Calculated properties

Formula & Space group & System & Functional & Remark & Result \\
\hline
orthorhombic ordered Sn$_{0.5}$Si$_{0.5}$O$_2$ & #20 & - & HSE06@PBE & - & calculated largest gap near E$_F$ 4.729 eV; calculated energy separation between the highest filled and lowest empty states 4.729 eV \\
trigonal ordered Hf$_{0.5}$Ti$_{0.5}$N (10$\bar{1}$0) surface & #164 & 7.9 Å thick film & RPBE & - & electron work function 3.5 eV \\
rhombohedral VTaC$_2$ & #166 & Zr replacing Ta (Zr$_\text{Ta}$), 1-in-7 replacement & GGA-PBE & doubtful: it includes the strain energy of another functional's geometry & substitution energy -0.3 eV \\
orthorhombic Cu$_5$Pt & #65 & neutral Pt-on-Cu antisite (PtCu) (site 3 of 3), Pt-rich case, periodic cell with 36 atoms & GGA-PBEsol & - & defect formation energy -0.2 eV \\
hcp Au & P63/mmc & - & PBE+D3(BJ) & doubtful & mean density of states in a window of roughly ±0.4 eV centred on E$_F$ 0.300 states/eV per atom \\
MoSeTe & - & 2D sheet & GGA-PBEsol & - & cell length a 3.380 angstrom; nearest-neighbor distance averaged over all atoms 2.586 angstrom; height difference Δz between the highest and lowest atoms 3.473 angstrom; average bond length from Se to its 3 closest atoms 2.531 angstrom \\
GaAgS$_2$ & - & thin film exposing the (110) face, ~8 Å thick, indexed on the ordered crystal's axes & GGA-PBE & - & ionization potential 6.0 eV \\
trigonal ordered InAs$_{0.5}$P$_{0.5}$ & #156 & - & BLYP & - & calculated band gap E$_g$ 0.0 eV \\